Simulation summary

- amorphous Al2O3 with 7.2 OH groups/nm², surface O atom (bonded to H and Al, and to Ta of the adsorbate; level with the adsorbate-free surface's top heavy atom) beside intact adsorbed Ta(NtBu)(NEt2)3, coverage 0.45 per nm²: r2SCAN ΔSCF on r2SCAN+rVV10 geometries (remark: its lab check passed, but had no case like this; one small patch, and a learned potential made the glass; the surface is metastable, as it has a lower form; at best metastable, as a reacted form is lower) binding energy E_b of the oxygen 1s level with respect to the vacuum level of the surface without adsorbates (calibrated to one measured line) 536.65 eV, O 1s BE shift from the substrate signal 0.62 eV, O 1s XPS shift due to initial-state effects, measured from the substrate's own peak 0.30 eV, final-state relaxation term in BE(O 1s) − BE(substrate O 1s) 0.32 eV
- magnesium-doped ZrO2, antipolar orthorhombic phase (Pbca), 6.25% of cation sites doped, 3.12% of oxygen sites vacant as compensation, clamped to the polar phase's (001) plane at -2% biaxial strain, in its own lowest orientation, one quasi-random Zr30Mg2O62 cell: r2SCAN+rVV10 average volume per cation 33.39 Å^3, mean biaxial stress (tension positive) -1.5 GPa
- shorted thin-film capacitor of wurtzite-structured Al0.67Sc0.33N(0001) with Ti-terminated TiN(111) as top and bottom electrodes, 8 cation planes thick, ordered alloy with zigzag chains of the rarer cation, rock-salt TiN strained to fit the film, abrupt single-domain model, with 1/3 N removed and 1/3 O added for each outermost cation at its top interface, polarized away from the top interface: PBEsol on r2SCAN+rVV10 geometries (remark: not checked against measurements; the electrode is strained by up to 5.6%; a band edge may be pinned at the Fermi level) top-interface n-type SBH change from its stoichiometric value -0.31 eV
- gaseous carbon tetrachloride (CCl4), C atom (bonded to 4 Cl), isolated molecule: CCSD(T) with a fixed core hole on r2SCAN+rVV10 geometries ΔE_B(C 1s) relative to C bound to 4 H in CH4(g) 5.53 eV
- wurtzite AlN, K at the Al position, charge -1, spin 1/2, about Cs symmetry, nucleus: Al with 4 N at 1.86 to 1.89 Å, 1.88 Å from the atom with the most spin, mean of 2 alike: PBEsol on HSE06 geometries ²⁷Al quadrupolar coupling constant -4.39 MHz, net unpaired spin inside the atomic Voronoi polyhedron -0.002 electrons
- zincblende GaP (space group F-43m), vacant P site next to Mg at the Ga position, charge +1, spin 1/2, about C3v symmetry, nucleus: Ga with 4 P at 2.36 to 2.39 Å, 3.67 Å from the atom with the most spin, mean of 3 alike: DD-PBE0 on HSE06 geometries (remark: this charge is never the stable one) net unpaired spin inside the atomic Voronoi polyhedron 0.006 electrons
- Ni(CO)4/SiHCl3/H2 thermal ALD process for Ni2Si on Ni-terminated δ-Ni2Si(100) (indexed with b < a < c), doses: 10 Pa for 2 s then 100 Pa for 10 s then 100 Pa for 10 s, with 5 s purges: a mean-field microkinetic model on rev-vdW-DF2 (worse than guessing on published processes) (remark: this model missed its lab check; growth from the precursor alone may be false; the model has no sink for the precursor's carbon, so any that stays limits growth; unlimited, CVD-like growth from an endless supply of gas, off the film's composition, with solid C favoured) net number of Ni atoms deposited per unit area per cycle at 200 °C 51000 atoms/nm²
- c-In2O3, Mo at the In position next to Mg at the In position, charge +1, spin 1/2, on the In site with 6 O at a mean 2.18 Å and the In site with 6 O at a mean 2.19 Å, about C1 symmetry, nucleus: In with 6 O at 2.11 to 2.43 Å, 3.41 Å from the atom with the most spin: HSE06 (remark: the isotropic part lacks core polarization) A_iso(¹¹⁵In) 36.2 MHz, ¹¹⁵In dipolar hyperfine coupling T (A∥ = A_iso + 2T) 0.58 MHz
- Co (space group Fm-3m), solute Sn on the (111) surface, unreconstructed, with the B step (close-packed, with a triangular microfacet), on the vicinal (332) surface with terraces 11.3 Å wide, one Sn per 7.3 Å of step, with Sn in place of a step-edge Co atom: PBEsol local magnetic moment on Sn 0.1 μ_B
- dissociation of adsorbed Pt(CH2CHCH) into Pt* and CH2CHCH* on Pt(111): harmonic transition-state theory on rev-vdW-DF2 (remark: this method missed its lab check on barriers) log10 of the forward rate constant in s⁻¹ at 200 °C 5.9, log10 of the forward rate constant in s⁻¹ at 300 °C 7.1, log10 of the forward rate constant in s⁻¹ at 400 °C 7.9, 300 °C reverse rate constant per site at unit coverages, log10(k/s⁻¹) 9.2
- an SnS-type monolayer of Ge2SSe (Ge and S above, Ge and Se below), relaxed from a polar start: r2SCAN+rVV10 (remark: not checked against measurements; another form is lower than the polar one) lattice constant along the armchair direction 4.640 Å, lattice parameter (zigzag) 3.647 Å, thickness from atomic positions (z_max − z_min) 2.60 Å, cation off-centering along the armchair direction 0.647 Å, in-plane 2D electric polarization 524 pC/m, electrostatic potential jump across the slab, top minus bottom vacuum -0.005 V
- third transition state in the aqueous cleavage of the Si-O bond of Si(OSi(OH)3)F2-OSi(OH)3 (a cluster model of SiO2) by water (helped by H3PO4), 3 further explicit waters, etchant at 1 mol/L, associative path; at this point: H transfer: B3LYP-D4/C-PCM Si–O(leaving group) distance 1.847 Å, imaginary frequency magnitude 622 cm-1